First-principles data

In-Ga-Zn oxide (amorphous, 5:1:3 metal atomic ratio), O atom (bonded to 2 In and 1 Ga; to 2 In, 1 Ga and 1 Zn without the defect; 3.97 Å from the defect) at interstitial H (charge -1; as H on metal; nearest metals In at 1.9 Å, In at 2.1 Å, Ga at 2.2 Å, Zn at 3.0 Å and Zn at 3.1 Å); DFT-r2SCAN (remark: not checked against measurements; a learned potential made the glass; usually not the lowest form at this charge; without the cell's charged background, about 0.2 eV higher per unit of positive charge; with the core hole its sign may differ); initial-state O 1s binding-energy shift (relative to its element's mean in the defect-free film): 0.26 eV; initial-state O 1s binding-energy shift (relative to the same atom without the defect): -0.19 eV